Simulation summary

[PBEsol on r²SCAN geometries] Ru [P63/mmc, #194], hydrogen interstitial at a coherent twin boundary (CTB) lying on (10-11) (remark: not checked against measurements): E_seg at the most favorable fault site, negative for attraction to the fault = -0.063 eV
[PBEsol on r²SCAN geometries] W [Im-3m, #229], W-site Ta at the energy barrier top for 1/2[1-11] shear on (110) (remark: not checked against measurements): segregation energy at the site closest to the fault plane (negative = bound) = 0.006 eV
[PBEsol on r²SCAN geometries] Mo [Im-3m, #229], V_Mo at the maximum of the generalized stacking fault energy curve for 1/2[11-1] slip on (112) (remark: not checked against measurements; may be too low, as whole planes slid): segregation energy at the site closest to the fault plane (negative = bound) = -1.674 eV
[RPBE on r²SCAN geometries] RuAl [Pm-3m, #221], nickel on an aluminum site at an antiphase domain boundary lying on (110), displacement vector 1/2[1-11], after lateral displacement from the ideal structure (remark: not checked against measurements): segregation energy at the site closest to the fault plane (negative = bound) = -0.235 eV
[r²SCAN+rVV10 on rescaled rev-vdW-DF2 geometries] S in place of one Si atom 3.0 Å below the Co/Si-terminated CoSi(100) surface (remark: the same calculation in rev-vdW-DF2 missed its lab check on pure metals; the slab may have a lower magnetic state): segregation energy relative to the equivalent site 4.4 Å below the surface (negative if this site is favored) = -0.22 eV
[r²SCAN] Ta [Im-3m, #229], palladium on a tantalum site at a coherent twin boundary (CTB) on (112), after shear displacement parallel to the boundary plane, starting from the ideal structure (remark: not checked against measurements): segregation energy at the site closest to the fault plane (negative = bound) = 0.053 eV
[PBEsol on r²SCAN geometries] Cu [Fm-3m], Re on Cu's site at the coherent twin boundary on (111) (remark: not checked against measurements): segregation energy at the site closest to the fault plane (negative = bound) = 0.061 eV, segregation energy at the lowest-energy site near the fault (negative = bound) = -0.018 eV
[HSE06 on r²SCAN geometries] SiC [F-43m, #216], lead on a silicon site at an antiphase domain boundary lying on (110), after a lateral shift from the ideal structure, charge state 0 (remark: not checked against measurements; the reference site may not be converged): segregation energy at the site closest to the fault plane (negative = bound) = -0.279 eV, segregation energy at the lowest-energy site near the fault (negative = bound) = -0.315 eV